Calculated properties

compound & space group & case & method & remark & linear strain dependence of the formation energy under in-plane biaxial tension on (001), defect charge -1, Fermi level pinned at the valence band edge [meV/%] & formation energy change per unit tensile strain under [100] uniaxial stress, q = -1, E$_F$ at the valence band maximum [meV/%] \\
\hline
rutile stannic oxide & No. 136 & Pd atom occupying a Sn lattice site, in its lowest form at each charge & DD-r2SCAN & the supercell may bias an open shell's anisotropy; not checked against measurements & 32 & 6 \\